DFT results

compound  symmetry  functional  hyperbolic window width [eV]
LaMgPt  P-62m, No. 189  DFT (r2SCAN)  0.00
Pt2RhSn  P4/mmm, No. 123  DFT (r2SCAN)  0.00